Computed values

Calculations on Cr<sub>3</sub>GaO (Pm-3m) with r²SCAN yield a lowest Γ-point phonon frequency excluding acoustic modes (imaginary reported as negative) of -102.6 cm-1.